| formula | symmetry | functional | remark | formation energy [eV/atom] | expt. |
|---|---|---|---|---|---|
| orthorhombic Zn₅CuSiO₈ | Immm, No. 71 | WC | doubtful: it includes the strain energy of another functional's geometry | -1.5 | - |
| B2 plutonium monosulfide | - | LDA | doubtful: it includes the strain energy of another functional's geometry | -1.6 | PuS (Fm-3m): formation enthalpy = -105 kcal/mol (298 K) |
| cubic copper(I) phosphate | P4̄3m, No. 215 | r²SCAN | - | -1.2 | - |
| trigonal Rb₂CuNiCl₆ | P3̄m1, No. 164 | r²SCAN | - | -1.4 | - |
| trigonal Rh₂Al₃ | P3̄m1, No. 164 | OFR2 | doubtful: it includes the strain energy of another functional's geometry | -0.8 | - |
| monoclinic Hf₆AlGa₂N₃ | C2/m, No. 12 | PET-MAD-S 1.6 (machine-learned potential) | - | -1.2 | - |
| rhombohedral Nb₃V₃RhGa | R3, No. 146 | PET-OMat-S (machine-learned potential) | - | -0.2 | - |
| tetragonal Y₂Ga₂Ge₂N | I4/mmm, No. 139 | MS0 | doubtful: it includes the strain energy of another functional's geometry | -0.5 | - |
| trigonal CoPtPd₂Si₅ | P3m1, No. 156 | RPA@r2SCAN | - | -0.2 | - |
| trigonal Hg₂Mg₄S₃Se₃ | P3m1, No. 156 | PBEsol | - | -0.9 | - |
| Hg4GeSTe4 | I4mm | r²SCAN | - | -0.1 | - |
| orthorhombic Ba₃Pd₂Cd₂ | Immm, No. 71 | PBEsol | - | -0.4 | - |
| orthorhombic GeIrSi | Pnma, No. 62 | LAK | doubtful: it includes the strain energy of another functional's geometry | -0.2 | - |
| orthorhombic Sr₄Ti₄O₁₁ | Amm2, No. 38 | PBEsol | - | -3.2 | - |
| tetragonal Ca₅Mg₄Al | P4/mmm, No. 123 | PET-OMAD-S (machine-learned potential) | - | -0.1 | - |
| trigonal WNb₂S₄Se₂ | P3m1, No. 156 | r2SCAN+D3(BJ) | - | -1.0 | - |
| Nb2CoNiSi2 | R-3m | r²SCAN | - | -0.1 | - |
| monoclinic C₂H₄P₄ | Cc, No. 9 | LDA | doubtful: it includes the strain energy of another functional's geometry | 0.1 | - |
| monoclinic Cs₂BaCd₂Se₄ | C2/m, No. 12 | PBEsol | - | -1.2 | - |
| tetragonal V₃In | P4/mmm, No. 123 | RPA@r2SCAN | - | 0.0 | - |
| BaPdSb2 | Cmcm | TM | doubtful: it includes the strain energy of another functional's geometry | -0.9 | - |
| trigonal ScTiGeN | P3̄m1, No. 164 | HSE06 | - | -1.3 | - |
| tetragonal Na₂InH₅ | P4/mmm, No. 123 | PBEsol | - | 0.1 | - |
| monoclinic AlTaSe₄ | P2/m, No. 10 | HSE06+D3(BJ) | doubtful: it includes the strain energy of another functional's geometry | -0.8 | - |
| Ni2AuSn | F-43m | PET-OMat-S (machine-learned potential) | - | 0.0 | - |
| AgCu2PTe4 | Aem2 | PET-OMat-S (machine-learned potential) | - | 0.0 | - |
| LaGdH2I4 | C2/m | HSE06+D3(BJ) | doubtful: it includes the strain energy of another functional's geometry | -1.7 | - |
| orthorhombic Ag₂CuAsSe₄ | Aem2, No. 39 | PET-MAD-S 1.6 (machine-learned potential) | - | -0.1 | - |
| monoclinic Rb₂AsSnH | P2₁/m, No. 11 | TPSS | doubtful: it includes the strain energy of another functional's geometry | -0.3 | - |
| rhombohedral Te₂As₂Se | R3̄m, No. 166 | RPA@r2SCAN | - | 0.0 | - |
| tetragonal ZrMg₂Ga | I4/mmm, No. 139 | OFR2 | - | -0.1 | - |
| monoclinic Cd₅Al₂ | C2/c, No. 15 | r²SCAN | - | 0.2 | - |